Calculated properties

crystal & space group & case & functional & substitution energy E_sub [eV] \\
\hline
Zr2NbRh intermetallic & P4/mmm & iridium on the rhodium site (Ir_{Rh}), 1/8 substitution & DFT (PBEsol) & -0.1 \\